Q: What does r2SCAN+rVV10 give for Mg_3 on 2D hexagonal BN (monolayer) (non-reacted adsorption configuration) (remark: this method missed its lab check)?
A: The heaped or upright form energy, taken relative to the flat-lying form is 0.16 eV.

Q: What does DFT (PBEsol) give for Sb_4/θ-TaN(0001) with 1 ML NH occupying the next N sites (non-reacted adsorption configuration) (remark: the same calculation in r2SCAN+rVV10 missed its lab check; an idealized termination)?
A: The heaped or upright form energy, taken relative to the flat-lying form is -1.60 eV.

Q: What does DFT (PBEsol) give for the Fe_n cluster (n = 2) on silylated α-cristobalite SiO₂(101) (OSiMe3 coverage 2.4 nm⁻², OH coverage 2.4 nm⁻²) (non-reacted adsorption configuration) (remark: the same calculation in r2SCAN+rVV10 missed its lab check; may include a change of the surface itself; an atom lies within the surface; rests on an intact structure that is metastable against reacting with the surface; the flat form isn't level)?
A: The heaped or upright form energy, taken relative to the flat-lying form is 0.02 eV.

Task: estimate the rev-vdW-DF2 result for a 5-atom Nb cluster on a free monolayer of MoS2, with one top S in 16 missing (unreacted with the surface) (remark: the same calculation in r2SCAN+rVV10 missed its lab check; rests on an intact structure that is metastable against reacting with the surface; the flat form isn't level).
Answer: heaped or upright form energy, taken relative to the flat-lying form -0.80 eV

Q: What does r2SCAN+rVV10 give for a 4-atom Mg cluster on hydroxylated monoclinic HfO2(-111), with 2.3 terminal OH and 2.3 bridging OH per nm² (unreacted with the surface) (remark: this method missed its lab check; may include a change of the surface itself)?
A: The heaped or upright form energy, taken relative to the flat-lying form is 0.35 eV.

Q: What does r2SCAN+rVV10 give for supported Mn_5 cluster on bare β-phase Si₃N₄(0001) (non-reacted adsorption configuration) (remark: this method missed its lab check; an atom lies within the surface; the surface is metastable, as it has a lower form)?
A: The heaped or upright form energy, taken relative to the flat-lying form is 1.49 eV.

Task: estimate the DFT (PBEsol) result for a 3-atom Sb cluster on H-terminated Ru(0001), H in fcc sites at full monolayer coverage (non-reacted adsorption configuration) (remark: the same calculation in r2SCAN+rVV10 missed its lab check).
Answer: heaped or upright form energy, taken relative to the flat-lying form 2.01 eV

Task: estimate the HSE06+D3(BJ)//r2SCAN+rVV10 result for In_4 supported on non-terminated Si(100) with a p(2×2) buckled-dimer structure (non-reacted adsorption configuration) (remark: the same calculation in r2SCAN+rVV10 missed its lab check; the flat form isn't level).
Answer: heaped or upright form energy, taken relative to the flat-lying form 1.76 eV

Task: estimate the r2SCAN+rVV10 result for In_5 cluster on the clean InP(110) surface (non-reacted adsorption configuration) (remark: this method missed its lab check; the flat form isn't level).
Answer: heaped or upright form energy, taken relative to the flat-lying form 0.62 eV